| Formula | Symmetry | Theory | Heat of formation [eV per atom] |
|---|---|---|---|
| tetragonal CoRuY4 | I422 | r²SCAN | -0.1 |
| monoclinic SnCaN2O8 | C2/m | r²SCAN | -0.9 |
| Mg3Ni2Pd4Sb3 | Imm2 | GAM | -0.4 |
| triclinic Sn2Ag4SeS3Te2 | P1 | HSE06 | -0.3 |
| monoclinic Sc2GaBP4 | Pm | HSE06 | -0.6 |
| orthorhombic BiGa2AsO8 | Cmmm | LDA | -1.5 |
| triclinic InLiNa2BrCl5 | P1 | PBEsol | -1.6 |
| tetragonal In4KI5 | I4/m | LDA | -0.9 |